Computed values

PBE0-D3(BJ)//ωB97X-D3(BJ) predicts that the gas-phase dissociative ionization e⁻ + Zn(OMe) → Zn + OCH3⁺ (rearranged) + 2 e⁻ (remark: not checked against measurements) has a thermodynamic threshold (T = 0 K) of 8.45 eV. ωB97M-V//ωB97X-D3(BJ) predicts that dissociative electron ionisation of an isolated CO(OH)$_{2}$ molecule into HOCO⁺, neutral OH and 2 outgoing electrons (parent molecule: carbonic acid) has a thermodynamic threshold (T = 0 K) of 12.78 eV. ωB97M-V//ωB97X-D3(BJ) gives the gas-phase ion-pair formation e⁻ + CoCp(CO)(N2) → CoCp(CO)⁻ + N2⁺ + e⁻ (remark: not checked against measurements; the double hybrid and the other functionals disagree; a ground state's spin is unsure; spin-contaminated) a thermodynamic threshold (T = 0 K) of 15.19 eV. PBE0-D3(BJ)//ωB97X-D3(BJ) gives the gas-phase dissociative ionization e⁻ + TiMeCl3 → TiMeCl2⁺ + Cl + 2 e⁻ (remark: not checked against measurements) a thermodynamic threshold (T = 0 K) of 12.40 eV. ωB97M-V//ωB97X-D3(BJ) predicts that the gas-phase dissociative electron attachment e⁻ + Zn(CH2Ph)Cl → Zn(CH2Ph)⁻ + Cl (remark: not checked against measurements) has a thermodynamic threshold (T = 0 K) of 3.27 eV. B2GP-PLYP-D3(BJ)//ωB97X-D3(BJ) predicts that the gas-phase dissociative ionization e⁻ + BCl2(OSiMe3) → BCl(OSiMe3)⁺ + Cl + 2 e⁻ (remark: not checked against measurements) has a thermodynamic threshold (T = 0 K) of 10.94 eV. PBE0-D3(BJ)//ωB97X-D3(BJ) gives the gas-phase dissociative ionization e⁻ + SiH(NMe2)2 → SiH(NMe2)⁺ + NMe2 + 2 e⁻ (remark: not checked against measurements) a thermodynamic threshold (T = 0 K) of 10.17 eV. B2GP-PLYP-D3(BJ)//ωB97X-D3(BJ) predicts that the gas-phase EI fragmentation pathway GaH$_{2}$(OH$_{2}$) + e⁻ → GaH(OH$_{2}$) + H⁺ + 2e⁻ (remark: not checked against measurements) has a thermodynamic threshold (T = 0 K) of 15.32 eV. r2SCAN-D4//ωB97X-D3(BJ) gives the gas-phase negative-ion formation process GeO + e⁻ → O + Ge⁻ (remark: not checked against measurements) a thermodynamic threshold (T = 0 K) of 5.32 eV. B2GP-PLYP-D3(BJ)//ωB97X-D3(BJ) predicts that dissociative ionization of gaseous WF$_{4}$(OH) by electron impact to give WF$_{4}$ + OH⁺ + 2 e⁻ (remark: not checked against measurements) has a thermodynamic threshold (T = 0 K) of 16.94 eV. CCSD(T)//ωB97X-D3(BJ) gives the gas-phase dissociative ionization e⁻ + GeH2(py) → GeH2 + pyridine⁺ + 2 e⁻ (py: pyridine) (remark: not checked against measurements) a thermodynamic threshold (T = 0 K) of 10.25 eV. CCSD(T)//ωB97X-D3(BJ) gives the gas-phase DEA reaction Mg(SiH$_{3}$)Cl + e⁻ → Mg(SiH$_{3}$) + Cl⁻ (remark: not checked against measurements) a thermodynamic threshold (T = 0 K) of 1.35 eV. B2GP-PLYP-D3(BJ)//ωB97X-D3(BJ) predicts that the gas-phase ion-pair formation e⁻ + YEtCl2 → YCl2⁻ + C2H5⁺ + e⁻ (remark: not checked against measurements) has a thermodynamic threshold (T = 0 K) of 9.28 eV. B2GP-PLYP-D3(BJ)//ωB97X-D3(BJ) predicts that the gas-phase DI channel e⁻ + LaOF → 2e⁻ + LaO⁺ + F (remark: not checked against measurements) has a thermodynamic threshold (T = 0 K) of 11.33 eV. PBE0-D3(BJ)//ωB97X-D3(BJ) predicts that the gas-phase dissociative ionization e⁻ + SiMe4 → SiMe3⁺ + CH3 + 2 e⁻ (remark: not checked against measurements) has a thermodynamic threshold (T = 0 K) of 10.03 eV. ωB97M-V//ωB97X-D3(BJ) gives the gas-phase EI fragmentation pathway GaF$_{2}$Cl + e⁻ → GaFCl + F⁺ + 2e⁻ (remark: not checked against measurements) a thermodynamic threshold (T = 0 K) of 22.54 eV.